DFT results

With ωB97M-V//ωB97X-D3(BJ), we obtain for the reaction RuO3F(g) + e⁻ → RuO2F⁺(g) + O(g) + 2e⁻ (remark: not checked against measurements; unsure, as CCSD(T) disagrees; the double hybrid and the other functionals disagree; a ground state's spin is unsure) a minimum energy thermochemically required for the reaction at 0 K of 13.84 eV.

Calculations on the reaction [C2H3O2]* + MoCl5 → Cl* + [C2H3O2]MoCl4* at a full inhibitor layer of acetic acid (bound by AcOH → C2H3O2* + ½ H2; 7.4 per nm²), less one molecule per cell, on bare W(110) (1.48 nm² cell) with r2SCAN+rVV10 (remark: not checked against measurements; from a constrained structure, not a true saddle; the adsorbed precursor is ionized, so this holds only at about one per cell; the true top may be higher) yield an activation barrier relative to the adsorbed state of 2.90 eV.

With DFT (PBEsol), we obtain for gallium-doped Hf0.5Zr0.5O2 in the polar Pca2_1 phase, Ga on 6.25% of cation sites with compensating V_O on 1.56% of O sites ((001) film at +2% biaxial strain, one quasi-random Hf15Zr15Ga2O63 cell, single domain, axis 1 the long one and 3 along the polarization as counted from fluorite) (remark: not checked against measurements) a piezoelectric coefficient e33 of -1.80 C/m2, a piezoelectric coefficient e31 of -2.67 C/m2, a piezoelectric coefficient e32 of -1.75 C/m2, a piezoelectric coefficient e15 of -0.56 C/m2 and a piezoelectric coefficient e24 of 0.72 C/m2.

With ωB97X-D3(BJ), we obtain for gaseous Ge(SiH3)⁻ (triplet, anion of: (silyl)germanium) a Ge–Si separation of 2.406 Å.

Calculations on an In atom (bonded to 6 O; 2.54 Å from the defect) at interstitial H (charge +1; as a hydroxyl; nearest metals Zn at 2.2 Å, In at 2.5 Å, In at 2.6 Å, Ga at 2.6 Å and In at 2.7 Å) in glassy InGaZnO4 with HSE06 on r2SCAN geometries (remark: such values missed their lab check, which had only other elements; a learned potential made the glass) yield a ¹¹⁵In NMR quadrupolar coupling parameter C_Q of -103 MHz.

Calculations on the gas-phase dissociative electron attachment e⁻ + BMe2(NHMe) → BMe2⁻ + NHMe with PBE0-D3(BJ)//ωB97X-D3(BJ) (remark: not checked against measurements) yield a minimum energy thermochemically required for the reaction at 0 K of 5.52 eV.

With ωB97M-V//ωB97X-D3(BJ), we obtain for the gas-phase dissociative electron attachment e⁻ + nacnac → CH3NCCHC(CH3)NCH3⁻ + CH3 (parent molecule: the neutral radical of the N,N'-dimethyl-2,4-pentanediiminato ligand) (remark: not checked against measurements) a minimum energy thermochemically required for the reaction at 0 K of 1.65 eV.

With PBEsol on r2SCAN+rVV10 geometries, we obtain for BaSnO3 (perovskite) ((001) film at -2% biaxial strain, space group I4/mcm, pseudocubic axes a ≤ b) (remark: not checked against measurements) an average BEC of Ba along a of 2.80 e, a ⟨Z*bb⟩ of Ba of 2.80 e, a mean Born effective charge Z*cc of Ba of 2.79 e, an average BEC of Sn along a of 4.38 e, a ⟨Z*bb⟩ of Sn of 4.38 e and a mean Born effective charge Z*cc of Sn of 4.46 e.

With r2SCAN+rVV10//rev-vdW-DF2, we obtain for N,N'-dimethylacetamidinate (Me-amd) dissociation Al(Me-amd)(C2H5)2* → Al(C2H5)2* + Me-amd* on Al/Rh-terminated RhAl(110) (Me-amd: N,N'-dimethylacetamidinate) (remark: this method puts whole depositions too far uphill) a reaction energy for separately adsorbed reactants and products of 0.00 eV.

With r2SCAN meta-GGA, we obtain for the fcc Rh(111) / melt-quenched W2C (≈ 10 Å) / fcc Rh(111) trilayer (mean of 3 small samples, listed from the bottom up, close-packed rows parallel, the two leads aligned) (remark: this method missed its lab check; a learned potential made the glass; it has moments that may be an artifact) a W_sep,rigid at the weakest cut of 3.70 J m-2 and a relaxed W_sep at the weakest rigid cut of 3.43 J m-2.

Calculations on the F⁻ + CF3CHCF3⁺ (rearranged) ion-pair channel of gas-phase CF3CHFCF3 under electron impact (parent molecule: 1,1,1,2,3,3,3-heptafluoropropane) with r2SCAN-D4//ωB97X-D3(BJ) (remark: not checked against measurements) yield a minimum energy thermochemically required for the reaction at 0 K of 10.57 eV.

With HSE06 hybrid DFT, we obtain for an oxygen-for-nitrogen substitution adjacent to an aluminum vacancy (O_N–V_Al) in wurtzite AlN (charge 0, spin 1, about Cs symmetry, nucleus: Al with 4 N at 1.88 to 1.89 Å, 1.88 Å from the atom with the most spin, mean of 2 alike) (remark: the isotropic part lacks core polarization) a ²⁷Al isotropic hyperfine coupling constant of -11.9 MHz and a ²⁷Al anisotropic hyperfine constant b (A∥ = a + 2b) of 0.81 MHz.

Calculations on the gas-phase ion-pair formation e⁻ + W(CO)4(CNMe) → W(CO)3(CNMe)⁻ + CO⁺ + e⁻ (CNMe: methyl isocyanide) with PBE0-D3(BJ)//ωB97X-D3(BJ) (remark: not checked against measurements) yield a minimum energy thermochemically required for the reaction at 0 K of 14.40 eV.

With ωB97M-V/C-PCM//B3LYP-D4, we obtain for the aqueous oxidation of the Si-Si bond of SiH2(SiH3)-SiH3 (a cluster model of silicon) by H2O2 with F⁻ (3 further explicit waters, etchant at 1 mol/L, its parts already together, multistep oxidation) (remark: this method missed its lab check; the change with temperature is unreliable) a lg(k/s⁻¹) per bond from Eyring theory at 80 °C and c(preassociated etchant) = 1 mol/L of -3.0.

Calculations on an F atom (bonded to 3 Ru of the surface) of reacted SF4 (split into F3S (on Ru) and F (on Ru)) on Ru(0001)-(2×2) with 0.25 ML of O in hcp sites (coverage 0.99 per nm²) with RPBE ΔSCF on r2SCAN+rVV10 geometries (remark: not checked against measurements; other products may be lower) yield a chemical shift ΔEb of the F 1s photoelectron line against its mean position for the different S-bonded F atoms in SF4 vapour, on adding the substrate's work function before adsorption of -5.65 eV.

Calculations on antimony at a substitutional site adjacent to oxygen at an interstitial site (Sb_Si–O_i) in diamond cubic Si [Fd-3m] (charge +1, atom: O with 2 Si at 1.60 to 1.62 Å, part of the defect) with r2SCAN ΔSCF (remark: such values missed their lab check; one k-point can split like atoms by about 0.3 eV) yield an O 1s XPS chemical shift vs. interstitial O (q = 0) of 0.44 eV, an initial-state contribution to the O 1s core-level shift relative to interstitial O in charge state 0 of 0.44 eV and a final-state contribution to the O 1s core-level shift relative to interstitial O in charge state 0 of 0.00 eV.